{"compound": "gaseous MoO2(OiPr)", "system": "name: isopropoxodioxomolybdenum", "method": "PBE0-D3(BJ)//ωB97X-D3(BJ)", "remark": "not checked against measurements", "vertical IP [eV]": 8.75, "IE_ad [eV]": 8.39, "vertical EA [eV]": 1.45, "adiabatic electron affinity (AEA) [eV]": 1.66, "vertical detachment energy (VDE) of the anion [eV]": 1.79}
{"compound": "gaseous P(CF3)", "system": "name: (trifluoromethyl)phosphorus", "method": "CCSD(T)//ωB97X-D3(BJ)", "remark": "not checked against measurements", "vertical IP [eV]": 10.65, "adiabatic ionisation potential (AIP) for forming the rearranged cation [eV]": 8.30, "vertical EA [eV]": 1.65, "adiabatic electron affinity (AEA) [eV]": 1.81, "vertical detachment energy (VDE) of the anion [eV]": 1.96}
{"compound": "gaseous Ga(OAc)", "system": "name: (acetato)gallium", "method": "CCSD(T)//ωB97X-D3(BJ)", "remark": "not checked against measurements", "vertical IP [eV]": 9.31, "IE_ad [eV]": 8.99}
{"compound": "gaseous GaCpCl2", "system": "name: dichloro(cyclopentadienyl)gallium", "method": "ωB97M-V//ωB97X-D3(BJ)", "remark": "not checked against measurements", "vertical IP [eV]": 9.23, "adiabatic ionisation potential (AIP) for forming the rearranged cation [eV]": 8.48, "adiabatic electron affinity EA_ad (anion undergoes rearrangement) [eV]": 1.48, "anion vertical detachment energy (after anion rearrangement) [eV]": 2.99}